tetragonal IrPt₉Mg₂ (P4/mmm) was studied in TM (remark: doubtful), where its magnetization M equals 0.0 Bohr magnetons per atom.
Within hybrid DFT (HSE06), CrVO4-type PVO4 (Cmcm) (spins parallel) is found to have a magnetization M of 0.3 Bohr magnetons per atom.
orthorhombic GaCoAu₄ (Cmmm) was studied in DFT (r2SCAN), where its magnetization M equals 0.3 Bohr magnetons per atom.
Within hybrid DFT (HSE06), cubic URb₂Br₆ (Fm3̄m) is found to have a magnetization M of 0.2 Bohr magnetons per atom.